First-principles data

1. monoclinic Cr-Fe compound CrFe₄ [C2/m, monoclinic], (100) face, 17.2 Å film: DFT-PBEsol mean distance to the closest neighbouring atom 2.377 Å, slab thickness between the outermost nuclei 15.82 Å, shortest interatomic distance 2.279 Å
2. rhombohedral CdCl₂ (cadmium chloride) [R-3m, rhombohedral], free-standing 2D crystal, 5 layers: r²SCAN+D3(BJ) mean distance to the closest neighbouring atom 2.640 Å, vertical distance between the top and bottom atoms 26.33 Å, average layer spacing d_avg 5.863 Å